Computed values

r2SCAN+rVV10 predicts that manganese phosphorus triselenide (space group C2/m) (600 K) has a lattice thermal conductivity of 1.7 W m⁻¹ K⁻¹, an isotope-pure lattice thermal conductivity (LTC) of 1.8 W m⁻¹ K⁻¹, a lattice thermal conductivity at a grain size of 100 nm of 1.3 W m⁻¹ K⁻¹, a lattice contribution to the thermal diffusivity of 1.0 mm²/s, a constant-volume volumetric heat capacity ρc_v of 1.71 MJ/(m³ K) and a heat-capacity-weighted anharmonic linewidth-to-frequency ratio in percent of 4.0.

r2SCAN+rVV10 gives Ba2S3 (space group I41md) (300 K) a lattice thermal conductivity of 0.85 W m⁻¹ K⁻¹, an isotope-pure lattice thermal conductivity (LTC) of 0.85 W m⁻¹ K⁻¹, a lattice thermal conductivity at a grain size of 100 nm of 0.70 W m⁻¹ K⁻¹, a lattice contribution to the thermal diffusivity of 0.62 mm²/s, a constant-volume volumetric heat capacity ρc_v of 1.37 MJ/(m³ K) and a heat-capacity-weighted anharmonic linewidth-to-frequency ratio in percent of 5.0.